crystal & system & method & distance between Ge and its 4 nearest Se neighbours [Å] & k_stretch(Ge–Se) for the 4 nearest Se atoms [eV/Å²] \\
\hline
ZnSe & germanium substitutional on zinc, charge state +2 & HSE06 & 2.40 & 6.8 \\